Calculated properties

pristine Cu(111) compared to a-SiO₂ with a surface OH density of 4.1 per nm², initial uptake of (cyclopentadienyl)tris(dimethylamido)hafnium after the inhibitor aniline (100 Pa; a full layer wherever it stays), p_precursor = 10 Pa
functional: transition-state theory on rev-vdW-DF2//r²SCAN+rVV10 (no better than guessing on published processes)
remark: this method missed its lab check on sticking probabilities; first steps on ideal surfaces, not a film's selectivity; one patch of a glass that a learned potential made; the slab has a lower form; this approach missed its lab check on selectivity; uptake on Cu(111) is rough
log10 of the uptake rate on Cu(111) over that on SiO2 (150 °C): -1.6
log10 of the uptake rate on Cu(111) over that on SiO2 (250 °C): -2.5
log10 of the uptake rate on Cu(111) over that on SiO2 (350 °C): -3.1